FeCoSi2 (P21/m, #11) by r2SCAN+DMFT at 600 K with a fixed double counting -> daylight transmittance of a metal's 10 nm film by DMFT 27 %, paramagnet's gap in DMFT's optics 0.0 eV, weight of the conductivity under 0.5 eV by DMFT, as a share of the bands' 90 %, absorption coefficient at 5000 nm by DMFT 15.1 per μm, reflectance at 5000 nm by DMFT 71 %, solar absorptance of a flat surface by DMFT 53 %
Mn3Fe (Pmmm) by r2SCAN+DMFT at 600 K with a fixed double counting -> daylight transmittance of a metal's 10 nm film by DMFT 18 %, paramagnet's gap in DMFT's optics 0.0 eV, weight of the conductivity under 0.5 eV by DMFT, as a share of the bands' 51 %, absorption coefficient at 5000 nm by DMFT 31.6 per μm, reflectance at 5000 nm by DMFT 85 %, solar absorptance of a flat surface by DMFT 31 %